Computed values

crystal; system; theory; remark; fraction of surface area covered by the molecules' vdW spheres; largest opening diameter [angstrom]; mean molecular height above the surface, measured to the topmost atom [angstrom]
a-SiO2 slab with 4.1 surface OH per nm²; full inhibitor layer of 1,3-dimethylimidazol-2-ylidene (bound by IMe + H* → C5H9N2*), 1.45 nm² supercell, coverage of 0.7 molecules/nm²; r2SCAN+rVV10; "one more molecule would fit; one patch of a glass that a learned potential made; the slab has a lower form"; 0.25; 9.8; 2.6
W(110) (clean surface); inhibitor layer of acetylacetone (enol) (bound by Hacac → C5H7O2* + ½ H2), 1.48 nm² supercell, coverage of 0.7 molecules/nm²; r2SCAN+rVV10; this form may be reached only by further steps; 0.25; 7.8; 4.1